Task: estimate the ωB97M-V//r²SCAN+rVV10 result for the reaction PH3 → PH2* + H* (opening one of the surface's Si-Si bonds) on H-terminated Si(100)-(2×1), one H per surface dimer atom (lateral cell area: 1.18 nm²) (remark: r2SCAN+rVV10 missed its lab check on barriers).
Answer: activation barrier (from the adsorbed state) 1.81 eV and transition-state energy (relative to the separated reactants) 1.52 eV

Q: What does optB88-vdW//r²SCAN+rVV10 give for the reaction O-H* + Mo(cht)(CO)3 → O-Mo(CO)3(cht·H)* (Mo(cht)(CO)3 = tricarbonyl(cycloheptatriene)molybdenum) on Cu2O(100) slab with 5.6 bridge-bonded OH per nm² (native Cu oxide model) (lateral cell area: 1.43 nm²) (remark: r2SCAN+rVV10 missed its lab check on barriers; a higher saddle may lie on the way)?
A: The activation barrier (from the adsorbed state) is 0.80 eV and the transition-state energy (relative to the separated reactants) is -0.19 eV.